First-principles data

[DFT (r2SCAN)] Mg2P2Zn (space group P3m1): zinc electric field gradient (V_zz) = 2.68 ×10²¹ V/m², electric field gradient asymmetry η at the zinc nucleus = 0.00, Zn quadrupolar coupling constant C_Q (absolute value) = 7.90 MHz, position of the highest-frequency peak in the zinc NQR spectrum = 2.37 MHz
[r²SCAN with spin–orbit coupling] Cs2GeO2S (space group C2/m): r2SCAN gap with SOC = 3.69 eV
[r²SCAN shifted to the HSE06 gap] Ti2Pd2AlSb (space group I-42d): refractive index in the long-wavelength limit = 4.59, electronic dielectric constant = 21.1, refractive index at 589 nm = 4.48, static electronic birefringence = 0.032, birefringence Δn at 589 nm = 0.030, direct absorption edge (α = 1 μm⁻¹) = 1.08 eV
[r²SCAN with spin–orbit coupling] F10Sn3Zr (space group Cmcm): spin-orbit-induced spin splitting in the valence band = 0.00 meV, spin-splitting coefficient α_VB = 0.00 eV Å, spin-splitting energy ΔE (CB) = 0.00 meV, spin-splitting coefficient α for conduction electrons = 0.00 eV Å
[DFT (r2SCAN)] Al2La3O9Sc (space group P-3m1): average QTAIM charge of La = 2.16 e, average QTAIM charge of Sc = 2.04 e, average QTAIM charge of Al = 2.59 e, average QTAIM charge of O = -1.52 e
[hybrid DFT (HSE06)] FeLiO9P3 (space group P212121): theoretical direct gap E_g^dir = 4.20 eV
[DFT (r2SCAN)] CaSiN2 (space group Cmce): ΔE(VB1–VB2) = 0.20 eV
[DFT (r2SCAN)] PdAu (space group Pm-3m): partial DOS of Pd 4d states at E_F per eV and Pd atom = 0.74, partial DOS of Au 5d states at E_F per eV and Au atom = 0.34
[r²SCAN+rVV10] C12H8FeMoN2O4 (space group P21/m): calculated density = 2.30 g/cm³
[r²SCAN+U] CaLiO5Pu (space group C2/c): formation energy relative to the convex hull = 52 meV/atom, calculated density = 5.58 g/cm³
[DFT (r2SCAN)] Fe8Hf3Mn (space group R3m): Hf-projected spin moment magnitude from a calculation with spin-orbit coupling = 0.59 μB, Mn-projected spin moment magnitude from a calculation with spin-orbit coupling = 3.65 μB, total spin magnetic moment with spin-orbit coupling = 19.20 μB per formula unit
[r²SCAN+rVV10] C6H5ClN4 (space group P21/c): formation energy relative to the convex hull = 314 meV/atom, E_coh = 4.89 eV per atom, calculated density = 1.69 g/cm³
[r²SCAN+U] CoO4SnZn (space group Imma): compression modulus = 163 GPa
[DFT (r2SCAN)] Sc3Mg4Au4 (space group Immm): magnesium electric field gradient (V_zz) = -1.27 ×10²¹ V/m², electric field gradient asymmetry η at the magnesium nucleus = 0.57, Mg quadrupolar coupling constant C_Q (absolute value) = 6.13 MHz, position of the highest-frequency peak in the magnesium NQR spectrum = 1.74 MHz
[DFT (r2SCAN)] Fe2NiAl (space group Immm): aluminum electric field gradient (V_zz) = 0.84 ×10²¹ V/m², electric field gradient asymmetry η at the aluminum nucleus = 0.29, Al quadrupolar coupling constant C_Q (absolute value) = 2.98 MHz, position of the highest-frequency peak in the aluminum NQR spectrum = 0.880 MHz
[DFT (r2SCAN)] Ga5Mg6 (space group C2/m): σ_abs/V for a small spherical nanoparticle in water at λ = 400–700 nm = 7.2 μm²/μm³, σ_abs/V for a small spherical nanoparticle in water at λ = 700–1350 nm = 2.2 μm²/μm³
[DFT (r2SCAN)] BaCuAg (space group P-6m2): unscreened Drude plasma energy = 4.10 eV, smallest eigenvalue of the unscreened plasma frequency tensor = 3.37 eV, ħω of the lowest plasmon = 5.88 eV, localised surface plasmon Q factor (−ε_1/ε_2) for 633 nm light = 0.54, percentage of solar radiation absorbed by an opaque slab = 44 %, visible transmittance T_vis at a film thickness of 10 nm = 41 %
[r²SCAN shifted to the HSE06 gap] Ho3PrS6 (space group P21/m): refractive index at 589 nm in a direction 7° from the a axis = 2.65, n (E ∥ b, λ = 589 nm) = 2.68, principal refractive index at 589 nm (axis nearly normal to the ab plane) = 2.68
[r²SCAN+rVV10] GeOSe (space group P21/c): O quadrupolar coupling constant C_Q (absolute value) = 7.47 MHz, position of the highest-frequency peak in the oxygen NQR spectrum = 2.14 MHz, selenium electric field gradient (V_zz) = -43.9 ×10²¹ V/m², electric field gradient asymmetry η at the selenium nucleus = 0.44
[DFT (r2SCAN)] Ca6H2IN3 (space group P-3m1): I quadrupolar coupling constant C_Q (absolute value) = 501 MHz, position of the highest-frequency peak in the iodine NQR spectrum = 150 MHz
[hybrid DFT (HSE06)] Ca6HfO8 (space group Fm-3m): theoretical VBM–CBM gap = 5.85 eV
[DFT (r2SCAN)] Sc2NiPt (space group P4/mmm): interband ε_2 at 3 eV = 7.1, interband ε_2 at 5 eV = 12
[DFT (r2SCAN)] CrNi3Pt4 (space group I4/mmm): on-site magnetic moment m_Cr = -3.02 μB, on-site magnetic moment m_Pt = 0.26 μB
[DFT (r2SCAN)] Co3Ni4Pt4 (space group Immm): theoretical VBM–CBM gap = 0.00 eV